Relaxed structures from a DFT study of these cases:
- an N dangling bond (backed by three Ga) with Se in place of the N near the interface of Si3N4 on the polar faces of GaN
- an N dangling bond (backed by three Ga) near the interface of Si3N4 on the polar faces of GaN

They can include metastable forms and reference structures, such as a clean host or a free molecule. Learned potentials proposed many of the starting structures, and made any amorphous part.

A periodic cell (Ga75H20N145SeSi50, charge +2), relaxed in HSE06:
291
Lattice="11.4786 0 0 -0.4415 11.4701 0 -0.2932 -0.2245 23.9293" pbc="T T T"
H 7.143 10.243 0.006
N 10.128 1.203 0.449
N 9.14 4.325 0.712
N 4.243 11.024 0.717
N 1.627 0.425 0.84
N 6.956 1.923 0.795
N 3.836 2.65 0.834
N 6.115 4.931 0.782
N -0.087 6.441 0.809
N 10.404 9.573 0.831
N 0.743 3.523 0.853
N 3.041 5.665 0.911
N 8.292 7.279 0.949
N 5.275 7.991 0.888
N 7.345 10.346 0.991
Ga 8.697 2.442 1.264
Ga 9.15 10.947 1.322
Ga 3.322 0.854 1.441
Ga 0.353 1.665 1.376
Ga 5.666 3.124 1.431
Ga 4.726 6.18 1.448
Ga 0.659 10.218 1.374
Ga 6.514 0.253 1.454
Ga 2.566 3.975 1.507
Ga 10.876 4.718 1.535
Ga 7.822 5.492 1.5
Ga 1.712 6.804 1.48
Ga 10.088 7.779 1.469
Ga 7.031 8.547 1.571
Ga 4.205 9.367 1.571
N 0.314 1.696 3.348
N 8.752 2.457 3.279
N 0.77 10.074 3.329
N 9.168 10.9 3.3
N 6.487 0.146 3.394
N 3.437 0.897 3.388
N 5.621 3.212 3.38
N 2.534 3.941 3.438
N 10.924 4.75 3.428
N 7.844 5.5 3.41
N 4.784 6.264 3.401
N 1.662 7.032 3.392
N 10.061 7.8 3.391
N 3.878 9.313 3.396
N 6.967 8.565 3.466
Ga 1.644 0.409 3.987
Ga 10.049 1.195 4.008
Ga 6.977 1.95 3.978
Ga 3.872 2.68 4.048
Ga 9.161 4.206 4.038
Ga 6.073 4.975 4.048
Ga 3.006 5.739 4.025
Ga 2.07 8.82 4.013
Ga 10.481 9.613 4
Ga 7.415 10.384 4.024
Ga 0.773 3.445 4.053
Ga -0.101 6.537 4.064
Ga 8.306 7.282 4.066
Ga 5.21 8.014 4.088
Ga 4.303 11.138 4.078
N 6.974 1.948 5.937
N 2.1 8.843 5.95
N 10.496 9.619 5.944
N 1.657 0.42 5.95
N 10.058 1.19 5.962
N 3.874 2.702 5.987
N 0.782 3.469 5.988
N 9.175 4.236 5.971
N 6.082 4.995 5.977
N 2.994 5.765 5.967
N -0.098 6.544 5.99
N 8.303 7.309 5.987
N 5.193 8.06 5.999
N 7.418 10.379 5.963
N 4.31 11.122 5.999
Ga 6.528 0.174 6.614
Ga 3.41 0.93 6.631
Ga 0.347 1.69 6.637
Ga 8.728 2.453 6.608
Ga 5.643 3.206 6.609
Ga 2.55 3.982 6.623
Ga 10.947 4.748 6.616
Ga 7.847 5.517 6.595
Ga 4.755 6.262 6.621
Ga 1.684 7.053 6.601
Ga 10.069 7.847 6.615
Ga 6.97 8.596 6.598
Ga 3.86 9.336 6.619
Ga 0.779 10.119 6.623
Ga 9.18 10.882 6.621
N 8.729 2.473 8.549
N 7.848 5.544 8.52
N 1.692 7.068 8.533
N 6.966 8.609 8.53
N 3.866 9.335 8.548
N 6.519 0.174 8.565
N 3.419 0.943 8.574
N 0.36 1.702 8.598
N 5.641 3.215 8.552
N 2.554 3.995 8.569
N 10.964 4.767 8.557
N 4.763 6.268 8.556
N 10.078 7.884 8.555
N 0.79 10.127 8.583
N 9.182 10.889 8.571
Ga 9.175 4.279 9.136
Ga -0.081 6.582 9.134
Ga 8.303 7.336 9.127
Ga 5.207 8.061 9.147
Ga 10.059 1.207 9.198
Ga 6.965 1.958 9.198
Ga 3.873 2.725 9.22
Ga 0.807 3.49 9.243
Ga 6.098 4.995 9.172
Ga 2.987 5.78 9.2
Ga 2.107 8.839 9.213
Ga 7.415 10.378 9.196
Ga 4.291 11.121 9.177
Ga 1.68 0.423 9.279
Ga 10.517 9.662 9.274
N 8.313 7.37 11.038
N 10.04 1.238 11.131
N 9.172 4.332 11.055
N 6.114 4.975 11.12
N 2.985 5.796 11.141
N -0.084 6.629 11.05
N 5.226 8.035 11.08
N 4.257 11.083 11.11
N 6.97 1.954 11.162
N 3.878 2.741 11.169
N 0.808 3.519 11.234
N 2.126 8.827 11.162
N 7.405 10.385 11.163
N 1.696 0.426 11.251
N 10.529 9.738 11.295
Ga 10.939 4.858 11.633
Ga 6.452 0.15 11.708
Ga 8.753 2.557 11.696
Ga 7.847 5.615 11.712
Ga 4.773 6.245 11.708
Ga 10.063 7.895 11.707
Ga 6.974 8.58 11.708
Ga 3.91 9.275 11.726
Ga 0.329 1.705 11.838
Ga 5.644 3.209 11.773
Ga 1.654 7.048 11.79
Ga 3.468 0.952 11.858
Ga 2.589 4.041 11.898
Ga 9.109 10.996 11.851
Ga 0.9 10.104 11.964
H 3.741 1.117 13.444
H 0.179 1.508 13.382
N 6.09 0.015 13.545
N 8.935 2.958 13.547
N 10.776 5.21 13.56
N 8.062 5.777 13.629
N 4.991 6.104 13.611
N 9.966 7.834 13.603
N 6.962 8.281 13.611
N 1.378 7.164 13.71
N 4.046 8.692 13.727
N 2.952 4.261 13.771
N 9.02 0.012 13.915
N 5.571 3.143 13.883
N 1.542 9.864 13.901
H -0.033 4.554 13.986
H 6.544 3.395 14.086
Si 9.14 4.581 14.064
Si 8.386 7.413 14.139
H 4.264 9.633 14.089
Si -0.245 6.851 14.205
Si 5.475 7.608 14.194
H 0.404 2.675 14.42
Si 4.543 4.648 14.357
Si 2.353 8.391 14.417
H 9.315 10.99 14.469
Si 5.604 1.351 14.569
Si 6.961 11.186 14.588
Si 8.828 1.72 14.699
N 0.526 3.409 15.123
Si 2.162 3.886 15.215
Si 0.874 10.685 15.169
N 7.252 1.373 15.277
N 1.51 0.886 15.465
N 10.663 10.691 15.648
N 9.19 4.34 15.734
N 3.385 2.782 15.849
N 4.67 0.512 15.907
N 10.074 1.847 15.914
N -0.418 6.775 15.943
N 5.681 7.639 15.932
N 8.471 7.846 15.858
N 6.62 10.181 15.901
Si 10.588 3.463 16.149
N 4.7 4.884 16.111
N 2.784 8.152 16.118
Si -0.101 0.846 16.267
Si 3.013 1.222 16.271
H 9.033 5.137 16.331
N 1.942 5.252 16.306
Si 7.048 8.596 16.425
Si 4.335 8.007 16.837
N 1.303 10.166 16.799
Si 9.835 7.596 16.869
Si 5.347 10.932 16.877
H 6.436 2.111 17.03
Si 4.545 3.374 16.992
Si 0.466 5.707 17.015
Si 3.392 5.383 17.154
Si -0.344 10.232 17.255
Si 2.575 9.381 17.439
N 4.304 9.65 17.448
N 11.081 4.207 17.583
N 5.719 2.394 17.706
N 2.553 1.428 17.912
H 6.914 6.082 17.893
N 10.398 8.908 17.929
N -0.128 0.331 17.988
N 6.932 0.154 18.149
N 9.51 6.47 18.11
N 3.751 6.794 18.139
N 7.143 8.792 18.135
N 3.502 4.055 18.212
H 1.972 0.705 18.308
N 0.728 6.713 18.396
H 8.869 2.176 18.62
Si 8.054 6.017 18.83
Si 7.447 10.382 18.853
Si 2.682 2.78 18.956
Si 5.974 1.307 19.115
Si 10.155 3.914 19.072
Si 2.185 7.214 19.078
N 2.205 8.944 19.113
N 9.728 2.23 19.161
Si 10.743 6.561 19.325
Si 10.422 0.687 19.434
N 8.445 4.45 19.379
N 9.063 10.646 19.505
Si 10.229 9.283 19.646
Si 6.608 8.142 19.698
N 5.05 -0.027 19.905
N 1.356 3.119 20.032
Si 4.366 6.268 19.957
N 3.869 2.313 20.086
N -0.442 5.053 20.057
N 5.476 4.919 20.189
N 4.995 7.905 20.217
N 6.454 2.495 20.345
N 2.575 6.025 20.302
N 7.647 6.924 20.252
N 6.701 9.777 20.292
N 10.156 7.74 20.403
Si 1.809 10.07 20.448
N 2.183 0.348 20.462
Si 7.191 4.036 20.452
N 0.1 9.86 20.581
Si 1.166 4.778 20.691
Si 4.875 9.791 20.735
Si 3.82 0.744 20.751
Si 4.951 3.356 20.753
N 11.05 0.93 21.149
Si 1.178 1.631 21.058
H -0.237 10.675 21.109
Si 8.826 7.394 21.485
N 3.224 9.896 21.518
H 0.208 8.416 21.923
Si 7.336 10.111 21.895
N 8.404 0.3 22.117
N 7.377 4.28 22.19
N 8.312 8.786 22.285
H 7.592 0.846 22.42
N 4.084 0.916 22.445
N 4.544 3.612 22.406
N 0.745 4.94 22.403
N 5.577 10.146 22.366
Si 9.843 1.253 22.505
N 1.703 2.346 22.545
N 10.15 3.036 22.53
N 9.523 6.012 22.455
H 5.509 6.086 22.593
N 0.381 7.788 22.708
Si 8.966 4.358 22.879
Si 4.069 10.796 22.883
Si 3.445 2.384 23.039
Si 5.803 4.684 22.967
Si -0.296 6.232 22.979
Si 0.397 3.39 23.058
H 10.028 9.271 23.743
H 5.007 7.834 23.801
Se 1.659 8.475 23.848
H 7.993 7.169 23.866

A periodic cell (Ga75H20N145SeSi50, charge +1, net moment 1 μB), relaxed in HSE06:
291
Lattice="11.4786 0 0 -0.4415 11.4701 0 -0.2932 -0.2245 23.9293" pbc="T T T"
H 7.188 10.256 0.023
Se 2.143 8.771 0.149
N 10.144 1.203 0.459
N 9.143 4.335 0.716
N -0.081 6.483 0.736
N 6.979 1.932 0.813
N 3.847 2.658 0.84
N 6.119 4.938 0.781
N 10.45 9.59 0.836
N 4.322 11.076 0.753
N 1.652 0.444 0.871
N 0.744 3.53 0.861
N 3.054 5.664 0.922
N 5.303 8.01 0.919
N 8.301 7.302 0.96
N 7.381 10.361 1.008
Ga 8.712 2.452 1.276
Ga 9.178 10.951 1.336
Ga 0.369 1.671 1.389
Ga 5.681 3.13 1.431
Ga 4.735 6.21 1.446
Ga 1.726 6.834 1.442
Ga 0.719 10.223 1.402
Ga 6.52 0.248 1.459
Ga 3.363 0.853 1.451
Ga 2.576 3.982 1.508
Ga 10.888 4.758 1.508
Ga 7.826 5.513 1.493
Ga 10.101 7.796 1.452
Ga 4.017 9.323 1.493
Ga 7.016 8.569 1.584
N 8.77 2.467 3.291
N 9.188 10.909 3.314
N 6.51 0.161 3.409
N 3.456 0.907 3.403
N 0.326 1.707 3.362
N 5.633 3.224 3.385
N 2.545 3.946 3.443
N 10.935 4.77 3.409
N 7.853 5.511 3.409
N 4.795 6.277 3.408
N 1.667 7.035 3.385
N 10.076 7.811 3.384
N 3.894 9.328 3.398
N 0.782 10.088 3.36
N 6.985 8.578 3.483
Ga 1.662 0.42 3.991
Ga 10.063 1.203 4.015
Ga 6.989 1.958 3.977
Ga 3.885 2.687 4.048
Ga 0.78 3.461 4.045
Ga 9.175 4.222 4.028
Ga 6.08 4.99 4.044
Ga 3.011 5.753 4.01
Ga 2.099 8.827 4.002
Ga 10.498 9.62 4.004
Ga 7.43 10.395 4.026
Ga -0.084 6.552 4.056
Ga 8.319 7.296 4.058
Ga 5.211 8.044 4.069
Ga 4.323 11.125 4.063
N 6.983 1.958 5.944
N 1.666 0.43 5.961
N 10.068 1.197 5.973
N 3.883 2.711 5.992
N 0.788 3.48 5.987
N 9.185 4.246 5.968
N 6.091 5.003 5.979
N 3.001 5.773 5.964
N -0.09 6.552 5.99
N 8.314 7.315 5.988
N 5.202 8.068 5.998
N 2.108 8.848 5.955
N 10.504 9.625 5.953
N 7.429 10.388 5.972
N 4.321 11.13 6.001
Ga 6.535 0.182 6.609
Ga 3.424 0.935 6.626
Ga 0.357 1.699 6.635
Ga 8.736 2.462 6.605
Ga 5.652 3.215 6.606
Ga 2.558 3.992 6.615
Ga 10.955 4.758 6.612
Ga 7.856 5.525 6.588
Ga 4.762 6.273 6.61
Ga 1.692 7.061 6.596
Ga 10.078 7.853 6.614
Ga 6.976 8.602 6.59
Ga 3.869 9.343 6.611
Ga 0.79 10.124 6.618
Ga 9.189 10.888 6.623
N 7.853 5.549 8.519
N 1.696 7.072 8.534
N 6.971 8.613 8.529
N 3.871 9.34 8.549
N 6.525 0.179 8.568
N 3.425 0.948 8.576
N 0.366 1.709 8.601
N 8.734 2.48 8.551
N 5.646 3.221 8.554
N 2.558 4.001 8.568
N 10.968 4.773 8.558
N 4.767 6.273 8.553
N 10.083 7.889 8.558
N 0.796 10.133 8.586
N 9.188 10.894 8.578
Ga 9.18 4.284 9.133
Ga -0.076 6.587 9.133
Ga 8.307 7.341 9.124
Ga 5.212 8.066 9.142
Ga 10.064 1.213 9.196
Ga 6.97 1.963 9.195
Ga 3.878 2.731 9.216
Ga 0.812 3.496 9.24
Ga 6.102 5.002 9.166
Ga 2.992 5.786 9.196
Ga 2.112 8.844 9.21
Ga 7.419 10.382 9.193
Ga 4.296 11.125 9.173
Ga 1.686 0.428 9.275
Ga 10.524 9.666 9.274
N 8.315 7.372 11.039
N 10.042 1.24 11.132
N 9.174 4.335 11.055
N 6.116 4.979 11.118
N 2.986 5.799 11.14
N -0.084 6.632 11.052
N 5.226 8.037 11.079
N 4.259 11.086 11.109
N 6.972 1.957 11.162
N 3.88 2.746 11.169
N 0.809 3.522 11.235
N 2.126 8.83 11.163
N 7.407 10.386 11.163
N 1.699 0.428 11.252
N 10.531 9.74 11.3
Ga 10.94 4.861 11.633
Ga 6.454 0.152 11.707
Ga 8.754 2.559 11.694
Ga 7.848 5.617 11.71
Ga 4.774 6.246 11.706
Ga 10.063 7.897 11.709
Ga 6.974 8.581 11.708
Ga 3.911 9.277 11.726
Ga 0.331 1.707 11.837
Ga 5.646 3.213 11.772
Ga 1.654 7.051 11.79
Ga 3.471 0.955 11.854
Ga 2.589 4.045 11.898
Ga 9.109 10.997 11.85
Ga 0.902 10.107 11.967
H 3.745 1.12 13.442
H 0.179 1.511 13.381
N 6.087 0.012 13.543
N 8.93 2.957 13.545
N 10.773 5.208 13.561
N 8.059 5.774 13.627
N 4.987 6.101 13.61
N 9.961 7.831 13.606
N 6.955 8.276 13.609
N 1.373 7.163 13.711
N 4.04 8.69 13.728
N 2.945 4.262 13.773
N 9.015 0.01 13.917
N 5.566 3.142 13.883
N 1.538 9.86 13.906
H -0.037 4.552 13.988
H 6.538 3.394 14.089
Si 9.137 4.579 14.064
Si 8.379 7.41 14.141
H 4.257 9.629 14.093
Si -0.249 6.849 14.21
Si 5.468 7.606 14.195
H 0.4 2.671 14.422
Si 4.536 4.647 14.359
Si 2.347 8.387 14.422
H 9.311 10.989 14.471
Si 5.594 1.347 14.567
Si 6.955 11.185 14.59
Si 8.822 1.718 14.698
N 0.521 3.406 15.123
Si 2.156 3.885 15.218
Si 0.868 10.676 15.178
N 7.246 1.372 15.274
N 1.504 0.877 15.465
N 10.656 10.687 15.647
N 9.186 4.338 15.734
N 3.375 2.774 15.844
N 4.661 0.503 15.901
N 10.07 1.846 15.908
N -0.424 6.772 15.946
N 5.668 7.636 15.931
N 8.458 7.837 15.858
N 6.609 10.176 15.899
N 4.689 4.878 16.111
N 2.771 8.144 16.121
Si 10.584 3.461 16.152
Si -0.109 0.841 16.267
Si 3.006 1.214 16.27
H 9.029 5.133 16.334
N 1.934 5.248 16.311
Si 7.035 8.59 16.428
Si 4.321 7.997 16.841
N 1.291 10.153 16.808
Si 9.822 7.588 16.872
Si 5.332 10.924 16.878
H 6.429 2.103 17.035
Si 4.535 3.366 16.99
Si 0.46 5.708 17.026
Si 3.383 5.376 17.163
Si -0.357 10.229 17.26
N 4.289 9.642 17.447
Si 2.559 9.366 17.459
N 11.077 4.205 17.585
N 5.707 2.386 17.704
N 2.55 1.414 17.91
H 6.917 6.063 17.872
N 10.371 8.907 17.918
N -0.142 0.332 17.982
N 6.904 0.147 18.147
N 9.507 6.459 18.111
N 3.744 6.787 18.14
N 7.123 8.786 18.136
N 3.493 4.039 18.208
H 1.989 0.681 18.317
N 0.721 6.717 18.404
H 8.84 2.184 18.652
Si 8.045 6.006 18.826
Si 7.42 10.379 18.857
Si 2.682 2.761 18.961
Si 5.943 1.298 19.121
Si 10.149 3.915 19.076
Si 2.177 7.201 19.11
N 2.201 8.93 19.134
N 9.722 2.232 19.155
Si 10.739 6.563 19.338
Si 10.408 0.688 19.431
N 8.438 4.442 19.382
N 9.033 10.657 19.491
Si 10.19 9.289 19.632
Si 6.585 8.133 19.7
N 5.038 -0.047 19.908
N 1.361 3.103 20.036
Si 4.363 6.245 19.962
N 3.881 2.28 20.072
N -0.44 5.049 20.057
N 5.473 4.895 20.18
N 7.613 6.903 20.244
N 4.978 7.889 20.226
N 6.452 2.478 20.344
N 2.59 5.977 20.287
N 6.688 9.764 20.298
N 10.085 7.748 20.373
N 2.171 0.332 20.473
Si 7.179 4.024 20.453
N 0.055 9.901 20.519
Si 1.778 10.045 20.478
Si 1.171 4.763 20.697
Si 3.808 0.712 20.767
Si 4.946 3.334 20.757
Si 4.856 9.784 20.756
H -0.277 10.726 21.032
N 11.036 0.93 21.146
Si 1.171 1.617 21.064
Si 8.789 7.366 21.484
N 3.215 9.909 21.54
Si 7.322 10.092 21.905
N 8.403 0.277 22.136
N 0.421 7.523 22.086
H 0.002 8.444 22.073
N 7.355 4.254 22.192
N 8.289 8.759 22.29
N 4.089 0.919 22.449
N 4.529 3.608 22.402
N 0.741 4.885 22.398
N 9.485 5.973 22.43
N 5.573 10.141 22.373
H 7.597 0.816 22.468
Si 9.836 1.241 22.519
N 10.133 3.018 22.539
N 1.696 2.316 22.556
H 5.499 6.077 22.581
Si 8.944 4.339 22.881
Si -0.309 6.198 22.888
Si 4.082 10.809 22.924
Si 3.44 2.377 23.049
Si 5.79 4.678 22.969
Si 0.39 3.359 23.067
H 10.072 9.317 23.748
H 5.035 7.833 23.831
H 7.986 7.202 23.878

A periodic cell (Ga75H20N145SeSi50), relaxed in HSE06:
291
Lattice="11.4786 0 0 -0.4415 11.4701 0 -0.2932 -0.2245 23.9293" pbc="T T T"
H 7.22 10.31 0.029
Se 2.179 8.861 0.152
N 10.156 1.247 0.454
N 0 6.589 0.54
N 9.176 4.403 0.682
N 7.005 1.984 0.815
N 3.855 2.701 0.835
N 0.763 3.579 0.836
N 6.14 4.984 0.763
N 10.482 9.657 0.81
N 4.347 11.13 0.776
N 1.671 0.5 0.889
N 3.085 5.712 0.904
N 8.331 7.353 0.933
N 5.329 8.06 0.918
N 7.404 10.411 1.015
Ga 8.741 2.514 1.255
Ga 9.2 11 1.329
Ga 0.381 1.725 1.383
Ga 5.696 3.18 1.409
Ga 10.931 4.863 1.416
Ga 4.766 6.255 1.428
Ga 1.758 6.899 1.377
Ga 10.15 7.84 1.359
Ga 0.748 10.277 1.41
Ga 6.543 0.299 1.458
Ga 3.385 0.902 1.457
Ga 2.594 4.034 1.486
Ga 7.849 5.565 1.459
Ga 4.039 9.372 1.498
Ga 7.046 8.615 1.575
N 8.798 2.513 3.278
N 10.966 4.834 3.341
N 1.693 7.08 3.344
N 10.112 7.851 3.321
N 9.215 10.949 3.309
N 6.537 0.204 3.412
N 3.48 0.949 3.411
N 0.346 1.754 3.358
N 5.655 3.265 3.374
N 2.569 3.991 3.426
N 7.879 5.554 3.382
N 4.821 6.318 3.396
N 3.923 9.369 3.405
N 0.808 10.134 3.365
N 7.015 8.618 3.477
Ga 1.684 0.466 3.99
Ga 10.086 1.245 4.007
Ga 7.015 2.004 3.965
Ga 3.908 2.732 4.04
Ga 0.799 3.516 4.015
Ga 9.212 4.272 3.99
Ga 6.108 5.031 4.027
Ga 3.033 5.799 3.984
Ga -0.054 6.601 4.022
Ga 8.358 7.335 4.027
Ga 2.125 8.864 3.991
Ga 10.523 9.652 3.985
Ga 7.456 10.435 4.02
Ga 5.241 8.082 4.063
Ga 4.349 11.166 4.064
N 7.01 1.991 5.937
N 9.217 4.279 5.94
N 3.025 5.806 5.948
N 2.134 8.877 5.948
N 10.529 9.651 5.941
N 1.69 0.462 5.962
N 10.093 1.227 5.968
N 3.906 2.744 5.987
N 0.81 3.515 5.966
N 6.119 5.035 5.967
N -0.063 6.585 5.965
N 8.347 7.346 5.966
N 5.231 8.098 5.994
N 7.456 10.418 5.969
N 4.346 11.161 6.004
Ga 6.562 0.213 6.606
Ga 3.448 0.967 6.627
Ga 0.381 1.734 6.629
Ga 8.764 2.497 6.594
Ga 5.677 3.246 6.599
Ga 2.58 4.026 6.605
Ga 10.981 4.793 6.599
Ga 7.887 5.555 6.571
Ga 4.787 6.301 6.602
Ga 1.717 7.09 6.589
Ga 10.107 7.881 6.606
Ga 7.007 8.628 6.583
Ga 3.895 9.372 6.609
Ga 0.814 10.152 6.614
Ga 9.218 10.915 6.619
N 8.761 2.5 8.544
N 5.67 3.24 8.548
N 10.995 4.794 8.548
N 7.883 5.567 8.506
N 4.791 6.29 8.547
N 1.721 7.091 8.531
N 7 8.63 8.525
N 3.894 9.358 8.548
N 6.551 0.197 8.565
N 3.449 0.968 8.579
N 0.392 1.73 8.599
N 2.581 4.022 8.561
N 10.112 7.907 8.553
N 0.82 10.149 8.586
N 9.217 10.911 8.576
Ga 9.208 4.304 9.133
Ga -0.049 6.604 9.14
Ga 8.338 7.357 9.124
Ga 5.236 8.084 9.141
Ga 10.089 1.23 9.198
Ga 6.996 1.982 9.193
Ga 3.901 2.752 9.219
Ga 0.837 3.517 9.243
Ga 6.131 5.019 9.161
Ga 3.016 5.803 9.2
Ga 2.137 8.861 9.22
Ga 7.446 10.4 9.193
Ga 4.322 11.142 9.178
Ga 1.71 0.442 9.281
Ga 10.551 9.681 9.285
N 8.348 7.378 11.037
N 10.067 1.245 11.136
N 9.203 4.342 11.055
N 6.146 4.984 11.111
N 3.009 5.805 11.144
N -0.055 6.636 11.058
N 5.25 8.046 11.077
N 4.284 11.091 11.113
N 6.997 1.964 11.158
N 3.9 2.758 11.172
N 0.833 3.53 11.237
N 2.149 8.834 11.176
N 7.433 10.396 11.162
N 1.72 0.427 11.258
N 10.558 9.743 11.316
Ga 6.48 0.159 11.718
Ga 8.778 2.566 11.699
Ga 10.966 4.869 11.653
Ga 7.876 5.624 11.717
Ga 4.802 6.251 11.707
Ga 10.095 7.897 11.731
Ga 7.002 8.586 11.705
Ga 3.935 9.28 11.748
Ga 0.358 1.713 11.845
Ga 5.67 3.218 11.777
Ga 1.678 7.054 11.816
Ga 3.492 0.962 11.861
Ga 2.61 4.054 11.922
Ga 9.132 11.002 11.866
Ga 0.933 10.105 12.006
H 3.74 1.109 13.443
H 0.219 1.519 13.388
N 8.953 2.951 13.549
N 6.113 0.015 13.551
N 10.803 5.197 13.585
N 8.09 5.771 13.631
N 5.021 6.093 13.601
N 9.998 7.814 13.626
N 6.987 8.272 13.593
N 1.401 7.132 13.737
N 4.062 8.674 13.739
N 2.955 4.277 13.798
N 9.033 -0.001 13.936
N 5.582 3.128 13.872
H -0.01 4.535 14.008
N 1.572 9.815 13.954
H 6.551 3.383 14.09
Si 9.162 4.571 14.077
Si 8.404 7.411 14.149
H 4.27 9.606 14.124
Si 5.499 7.602 14.192
Si -0.217 6.835 14.261
Si 4.556 4.643 14.359
H 0.462 2.656 14.46
Si 2.387 8.337 14.477
H 9.329 10.975 14.486
Si 5.617 1.339 14.587
Si 6.967 11.182 14.62
Si 8.85 1.717 14.712
N 0.563 3.399 15.153
Si 0.907 10.601 15.249
N 7.271 1.376 15.285
Si 2.184 3.91 15.27
N 1.535 0.806 15.505
N 9.213 4.322 15.742
N 10.684 10.651 15.671
N 3.378 2.743 15.843
N 4.67 0.469 15.903
N 10.113 1.836 15.904
N 5.7 7.646 15.902
N 8.473 7.854 15.853
N 6.595 10.173 15.92
N -0.389 6.781 16.006
N 4.706 4.833 16.088
Si 10.623 3.459 16.168
N 2.813 8.042 16.164
Si -0.085 0.806 16.279
Si 3.033 1.182 16.278
H 9.054 5.108 16.356
N 1.953 5.252 16.4
Si 7.044 8.587 16.432
Si 9.811 7.579 16.894
Si 4.384 7.928 16.896
N 1.298 10.028 16.885
Si 5.283 10.867 16.915
Si 4.541 3.342 16.981
H 6.425 2.057 17.051
Si 0.493 5.746 17.146
Si 3.447 5.393 17.203
Si -0.353 10.198 17.291
N 4.254 9.578 17.515
N 11.073 4.212 17.608
Si 2.519 9.163 17.586
N 5.703 2.361 17.708
H 6.82 6.052 17.834
N 2.6 1.361 17.922
N 10.311 8.914 17.927
N -0.133 0.314 17.998
N 9.409 6.431 18.087
N 4.067 6.7 18.095
N 7.094 8.771 18.145
N 6.865 0.125 18.16
N 3.508 4.002 18.201
H 2.055 0.62 18.334
N 0.605 6.742 18.571
H 8.752 2.14 18.67
Si 7.938 5.993 18.791
Si 2.685 2.729 18.942
Si 7.382 10.364 18.867
Si 10.068 3.892 19.046
Si 5.925 1.288 19.139
N 9.661 2.209 19.116
N 8.362 4.429 19.336
N 2.11 8.843 19.312
Si 10.379 0.687 19.416
Si 10.577 6.517 19.378
N 8.989 10.677 19.491
Si 10.114 9.3 19.626
Si 6.511 8.126 19.708
Si 4.285 6.282 19.817
N 5.007 -0.044 19.929
Si 1.607 7.258 19.911
N 1.307 3.035 19.962
N 3.817 2.292 20.13
N 10.936 4.977 20.072
N 5.43 4.905 20.177
N 7.497 6.855 20.241
N 2.572 5.861 20.258
N 9.881 7.782 20.303
N 4.905 7.933 20.255
N 6.657 9.757 20.307
N 6.407 2.488 20.355
Si 7.113 4.056 20.432
N 2.142 0.327 20.485
Si 1.729 10.071 20.545
Si 1.133 4.661 20.606
N -0.015 9.886 20.573
Si 3.783 0.714 20.792
Si 4.902 3.362 20.755
Si 4.806 9.762 20.772
Si 1.142 1.608 21.047
N 11 0.939 21.137
H -0.372 10.692 21.098
N 0.662 7.326 21.483
Si 8.688 7.371 21.46
H 0.144 8.202 21.454
N 3.179 9.945 21.595
Si 7.275 10.089 21.911
N 8.385 0.274 22.156
N 7.366 4.304 22.171
N 0.781 4.828 22.317
N 8.199 8.734 22.323
N 4.528 3.631 22.415
N 9.541 6.023 22.35
N 5.545 10.152 22.388
H 7.582 0.814 22.494
N 4.078 0.939 22.468
Si 9.817 1.26 22.503
N 1.684 2.304 22.536
N 10.129 3.034 22.527
H 5.492 6.117 22.566
Si -0.175 6.223 22.622
Si 8.97 4.394 22.834
Si 5.791 4.72 22.94
Si 4.073 10.837 22.943
Si 3.436 2.405 23.04
Si 0.388 3.353 23.042
H 10.143 9.416 23.719
H 5.061 7.893 23.83
H 7.983 7.292 23.854
